Simulation summary

NbVMo₃ [Cmcm, no. 63] by r2SCAN+D3(BJ)-ATM -> density of states within about 0.2 eV of the Fermi level 0.530 states/eV per atom